- orthorhombic InAlN₂ in Pmn2₁, no. 31, neutral indium interstitial, pure-element reservoirs, 32-atom supercell: LDA formation energy 7.68 eV
- Al2BAs3 in P3m1, neutral As-on-Al antisite (site 1 of 2), 24-atom cell, from the pure elements: PBE (remark: doubtful: it includes the strain energy of another functional's geometry) formation energy 2.14 eV
- tetragonal TaRuCo₂ in P4/mmm, no. 123, neutral antisite ruthenium on the tantalum sublattice, pure-element reservoirs, 32-atom supercell: PBEsol formation energy 1.78 eV
- orthorhombic WGe₂SiO₈ in Immm, no. 71, neutral oxygen monovacancy (next to 2 Ge and 1 W), pure-element reservoirs, 24-atom supercell: PBEsol (remark: doubtful: it includes the strain energy of another functional's geometry) formation energy 4.26 eV
- hexagonal CdTe, neutral oxygen in an interstitial position, tellurium-rich, 36 atoms/cell: PBEsol formation energy -0.30 eV
- trigonal InGaAs₂ in P3m1, no. 156, neutral arsenic monovacancy (next to 4 In), pure-element reservoirs, 32-atom supercell: PET-OMat-S+D3(BJ) (machine-learned potential) formation energy 1.89 eV
- HfO2 in P42/nmc, neutral Hf interstitial, under +2.25% of biaxial strain in the (001) plane, 24-atom cell, Hf-rich: LDA (remark: doubtful) formation energy 2.97 eV
- triclinic Sb₄SeTe₅ in P1, no. 1, neutral selenium interstitial, pure-element reservoirs, 30-atom supercell: r2SCAN+D4 (remark: doubtful: it includes the strain energy of another functional's geometry) formation energy 1.69 eV